r2SCAN+rVV10 predicts that polar orthorhombic (Pca21) ZrO2 with Y on 6.25% of the cation sites and Nb on 6.25% of the cation sites (stress-free, one quasi-random Zr28Y2Nb2O64 cell, uniform polarization reversal with the polar and spacer layers swapping roles) has a transition-state volume per cation of 34.19 Å^3 and a computed bandgap energy (at the transition state) of 3.65 eV.
rev-vdW-DF2//PBE0-D3(BJ) predicts that the gas-phase reaction Rh(CH2CHCHCH2)Cp → Rh(CH2CHCHCH)Cp + H (remark: not checked against measurements) has a ΔH_298K of reaction of 395.0 kJ/mol.
r2SCAN+rVV10 predicts that the reaction O-AlMe(OiPr)* + O3 → O-AlMe(OCMe2-OOOH)* (oxidant's insertion; following O-H* + AlMe2(OiPr) → O-AlMe(OiPr)* + CH4; the grafted Al is bonded to one O and one OH of the surface) on α-cristobalite SiO2(101) with 4.9 single silanols per nm² (1.63 nm² cell) (remark: not checked against measurements) has a reactant adsorption energy (negative if bound) of -0.43 eV and an energy change from the separated reactants to the product, at the best site located of -2.59 eV.
HSE06 on r2SCAN geometries predicts that an O atom (bonded to 1 Ga and 3 Zn; 2.84 Å from the defect) at an O vacancy (charge +2; the missing O was bonded to 2 In and 1 Zn; nearest metals In at 2.3 Å, In at 2.4 Å, Zn at 2.8 Å, In at 2.8 Å and In at 3.1 Å) in amorphous InGaZnO_x (In/Ga/Zn molar ratio 2/1/2) (remark: such values missed their lab check; a learned potential made the glass) has an oxygen-17 quadrupolar coupling C_Q of -2.92 MHz.